DFT results

Cu (Fm3̄m), copper divacancy by RPBE (remark: the same calculation in r2SCAN missed its lab check on diffusion in compounds, but not in pure metals) => formation energy E_f 1.93 eV
SiO₂/Si(001) system with nitrogen incorporation, mean line of the regular Si atoms inside the Si in a stack by HSE06 ΔSCF (remark: one small model of the interface) => binding-energy separation between the Si 2p core level and the VBM of Si (calibrated with one measured line) 99.14 eV
Mo₆InS₈ Chevrel phase, r2SCAN structure by DFT (PBEsol) => Fermi velocity averaged over the Fermi surface 2.32 ×10⁵ m/s
the gas-phase dissociative electron attachment e⁻ + BCl3(SMe2) → BCl3⁻ + Me2S by r2SCAN-D4//ωB97X-D3(BJ) (remark: not checked against measurements) => minimum energy thermochemically required for the reaction at 0 K 0.02 eV